Calculated properties

VO2 in Cmcm by HSE06 → calculated least direct gap 2.37 eV, density 3.86 g/cm³, energy above competing phases 12 meV/atom; vs lab value: VO2 (P21/c): density = 4.68 g/cm³
BeAlO(PO4) in Pnma by HSE06 → calculated least direct gap 8.12 eV, density 3.23 g/cm³, energy above competing phases 60 meV/atom
Bi2CrSbS6 in P21/m by r2SCAN+rVV10 → calculated least direct gap 1.46 eV
Sc10ZrO2N10 in C2/m by HSE06 → calculated least direct gap 1.41 eV
Ni2In-type SrF2 in P63/mmc by HSE06 → calculated least direct gap 8.29 eV
BiMnO2F in Cm by HSE06 → calculated least direct gap 2.22 eV
Al2CO in R-3m by HSE06 → calculated least direct gap 1.76 eV
Cs2SrCdI6 in P-3m1 by HSE06 → calculated least direct gap 3.25 eV
RbCd2MnO4(OH)4 in P-1 by HSE06 → calculated least direct gap 1.51 eV, calculated band gap with spin-orbit coupling 1.51 eV
AlPO4 in P-43m by HSE06 → calculated least direct gap 7.95 eV
La2YRhO6 in P21/c by r2SCAN → calculated least direct gap 0.84 eV
NiGeWO6 in P1 by r2SCAN+U → calculated least direct gap 3.28 eV